1. hexagonal La<sub>2</sub>O<sub>3</sub>, iron substituting for lanthanum (Fe<sub>La</sub>), charge +2, spin 7/2, about Cs symmetry, nucleus: La with 7 O at 2.34 to 2.72 Å, 3.41 Å from the atom with the most spin, mean of 2 alike: PBEsol on HSE06 geometries (remark: not a gapped ground state in this method) net spin within the atom's Voronoi cell 0.006 electrons
2. cubic Y<sub>2</sub>O<sub>3</sub> (Ia-3), zirconium substituting for yttrium next to fluorine substituting for oxygen (Zr<sub>Y</sub>–F<sub>O</sub>), charge +1, spin 1/2, on the Y site with 6 O at a mean 2.28 Å, about C1 symmetry, nucleus: Y with 6 O at 2.24 to 2.33 Å, 3.62 Å from the atom with the most spin: HSE06 net spin within the atom's Voronoi cell 0.066 electrons, local s-channel spin population (PAW-sphere projection) 0.001 electrons, local p-channel spin population (PAW-sphere projection) 0.009 electrons, integrated d spin density inside the atomic PAW sphere 0.032 electrons, f-electron spin density integrated over the atomic PAW sphere 0.003 electrons
3. diamond cubic Si (Fd-3m), vanadium interstitial next to a substitutional gold dopant, charge +1, spin 1/2, about C2v symmetry, nucleus: Si with 4 Si at 2.34 to 2.36 Å, 4.81 Å from the atom with the most spin, mean of 2 alike: r2SCAN on HSE06 geometries (remark: the ground state is unsure; may be spin-contaminated) net spin within the atom's Voronoi cell 0.014 electrons
4. 4H-SiC (P6<sub>3</sub>mc), fluorine interstitial next to magnesium substituting for silicon (F<sub>i</sub>–Mg<sub>Si</sub>), 4H polytype, charge 0, spin 1/2, on the quasi-cubic site of Si, about Cs symmetry, nucleus: F with 1 C at 1.44 Å and 1 Mg at 1.79 Å, part of the defect, 2.38 Å from the atom with the most spin: HSE06 net spin within the atom's Voronoi cell 0.022 electrons, local s-channel spin population (PAW-sphere projection) 0.002 electrons, local p-channel spin population (PAW-sphere projection) 0.011 electrons
5. sinoite (Si<sub>2</sub>N<sub>2</sub>O), phosphorus substituting for silicon next to phosphorus substituting for silicon (P<sub>Si</sub>–P<sub>Si</sub>), charge +1, spin 1/2, about C1 symmetry, nucleus: P with 3 N at 1.66 to 1.67 Å, part of the defect and with the most spin: HSE06 (remark: this charge is never the stable one) net spin within the atom's Voronoi cell 0.470 electrons, local s-channel spin population (PAW-sphere projection) 0.157 electrons, local p-channel spin population (PAW-sphere projection) 0.239 electrons, integrated d spin density inside the atomic PAW sphere 0.006 electrons
6. monoclinic HfO<sub>2</sub> (P2<sub>1</sub>/c), strontium substituting for hafnium next to fluorine substituting for oxygen (Sr<sub>Hf</sub>–F<sub>O</sub>), charge 0, spin 1/2, on the O site with 3 Hf at a mean 2.08 Å, about C1 symmetry, nucleus: Hf with 7 O at 2.03 to 2.27 Å, 3.91 Å from the atom with the most spin: DD-PBE0 on HSE06 geometries (remark: this charge is never the stable one) net spin within the atom's Voronoi cell 0.007 electrons
7. 3C-GaP, zinc substituting for gallium next to magnesium substituting for gallium (Zn<sub>Ga</sub>–Mg<sub>Ga</sub>), charge -1, spin 1/2, about Cs symmetry, nucleus: P with 3 Ga at 2.34 to 2.36 Å and 1 Zn at 2.40 Å, 3.68 Å from the atom with the most spin: DD-PBE0 on HSE06 geometries (remark: probably depends on the cell's size) net spin within the atom's Voronoi cell 0.121 electrons
8. monoclinic ZrO<sub>2</sub>, tantalum substituting for zirconium next to nitrogen substituting for oxygen (Ta<sub>Zr</sub>–N<sub>O</sub>), charge -1, spin 1/2, on the O site with 4 Zr at a mean 2.21 Å, about C1 symmetry, nucleus: Zr with 7 O at 2.05 to 2.29 Å, 3.48 Å from the atom with the most spin: HSE06 net spin within the atom's Voronoi cell 0.008 electrons, local s-channel spin population (PAW-sphere projection) 0.002 electrons, integrated d spin density inside the atomic PAW sphere 0.006 electrons